DFT results

r2SCAN on HSE06 geometries predicts that Au on Si's site next to Sb on Si's site in diamond cubic Si (space group Fd-3m) (charge -1, spin 1/2, about Cs symmetry, nucleus: Si with 4 Si at 2.36 to 2.37 Å, 5.89 Å from the atom with the most spin, mean of 2 alike) has a net unpaired spin inside the atomic Voronoi polyhedron of 0.036 electrons.

PBEsol on HSE06 geometries predicts that the Sr-Ta pair ($\mathrm{Sr_{Hf}}$–$\mathrm{Ta_{Hf}}$) in monoclinic HfO$_2$ (space group P2$_1$/c) (charge -2, spin 1/2, about C1 symmetry, nucleus: Hf with 7 O at 2.04 to 2.25 Å, 3.54 Å from the atom with the most spin) has a net unpaired spin inside the atomic Voronoi polyhedron of 0.008 electrons.

PBEsol on HSE06 geometries gives Ir in an interstitial position in 4H-SiC (space group P6$_3$mc) (4H polytype, charge 0, spin 1/2, about C1 symmetry, nucleus: Ir with 3 C at 1.93 to 2.15 Å and 5 Si at 2.14 to 2.60 Å, part of the defect, 1.93 Å from the atom with the most spin) a net unpaired spin inside the atomic Voronoi polyhedron of 0.216 electrons.

PBEsol on HSE06 geometries predicts that the N-Si pair ($\mathrm{N_{P}}$–$\mathrm{Si_{Ga}}$) in zinc-blende GaP (charge 0, spin 1/2, about Cs symmetry, nucleus: Ga with 4 P at 2.35 to 2.41 Å, 4.07 Å from the atom with the most spin, mean of 2 alike) (remark: probably depends on the cell's size) has a net unpaired spin inside the atomic Voronoi polyhedron of 0.025 electrons.

HSE06 gives the Mg-Ti pair ($\mathrm{Mg_{Hf}}$–$\mathrm{Ti_{Hf}}$) in ordered Hf$_{0.5}$Zr$_{0.5}$O$_2$ (space group Pc) (polar orthorhombic phase, Hf and Zr in alternate (001) planes, charge -1, spin 1/2, about C1 symmetry, nucleus: Ti with 7 O at 1.78 to 2.57 Å, part of the defect, 3.8 Å from the atom with the most spin) (remark: this charge is never the stable one) a net unpaired spin inside the atomic Voronoi polyhedron of -0.001 electrons.

DD-PBE0 on HSE06 geometries predicts that the Zr-vacancy pair ($\mathrm{Zr_{Y}}$–$\mathrm{v_{Y}}$) in C-type Y$_2$O$_3$ (charge -1, spin 1/2, on the Y site with 6 O at a mean 2.28 Å and the Y site with 6 O at a mean 2.28 Å, about C1 symmetry, nucleus: Y with 6 O at 2.20 to 2.37 Å, 2.28 Å from the atom with the most spin) (remark: this charge is never the stable one) has a net unpaired spin inside the atomic Voronoi polyhedron of -0.009 electrons.

HSE06 gives the Ge-La pair ($\mathrm{Ge_{Al}}$–$\mathrm{La_{Al}}$) in α-Al$_2$O$_3$ (space group R$\bar{3}$c) (charge 0, spin 1/2, about C1 symmetry, nucleus: La with 9 O at 2.14 to 2.88 Å, part of the defect, 3.31 Å from the atom with the most spin) (remark: this charge is never the stable one) a net unpaired spin inside the atomic Voronoi polyhedron of 0.001 electrons and a f-orbital spin population in the atom's PAW sphere of 0.001 electrons.

PBEsol on HSE06 geometries gives the N-N pair ($\mathrm{N_{O}}$–$\mathrm{N_{O}}$) in zircon-type ZrSiO$_4$ (charge +1, spin 1/2, about C1 symmetry, nucleus: Si with 3 O at 1.62 Å and 1 N at 1.77 Å, 2.57 Å from the atom with the most spin) (remark: a lower, rearranged state exists) a net unpaired spin inside the atomic Voronoi polyhedron of 0.026 electrons.

PBEsol on HSE06 geometries gives the Ge-Y pair ($\mathrm{Ge_{La}}$–$\mathrm{Y_{La}}$) in hexagonal La$_2$O$_3$ (space group P$\bar{3}$m1) (charge 0, spin 1/2, about Cs symmetry, nucleus: La with 7 O at 2.38 to 2.72 Å, 3.91 Å from the atom with the most spin, mean of 2 alike) (remark: this charge is never the stable one) a net unpaired spin inside the atomic Voronoi polyhedron of 0.007 electrons.

r2SCAN on HSE06 geometries predicts that Ag in an interstitial position in beta-Si$_3$N$_4$ (charge 0, spin 1/2, about C3h symmetry, nucleus: Si with 4 N at 1.73 to 1.74 Å, 6.05 Å from the atom with the most spin, mean of 6 alike) has a net unpaired spin inside the atomic Voronoi polyhedron of 0.001 electrons.

HSE06 predicts that Al on Ge's site next to S on Ge's site in diamond-cubic Ge (space group Fd-3m) (at the measured lattice, charge 0, spin 1/2, about C3v symmetry, nucleus: Ge with 4 Ge at 2.45 Å, 6.1 Å from the atom with the most spin, mean of 6 alike) (remark: the cell is far too small for this state; sensitive to the k-mesh) has a net unpaired spin inside the atomic Voronoi polyhedron of 0.013 electrons, a net s-electron spin within the atom's projector augmented-wave sphere of 0.004 electrons and an integrated p spin density inside the atomic PAW sphere of 0.003 electrons.

DD-PBE0 on HSE06 geometries gives the Mg-K pair ($\mathrm{Mg_{Si}}$–$\mathrm{K_{i}}$) in α-quartz SiO$_2$ (space group P3$_2$21) (charge 0, spin 1/2, about C1 symmetry, nucleus: Si with 4 O at 1.60 to 1.63 Å, 1.63 Å from the atom with the most spin) (remark: HSE06, which gave the structure, may spread the hole too far) a net unpaired spin inside the atomic Voronoi polyhedron of -0.004 electrons.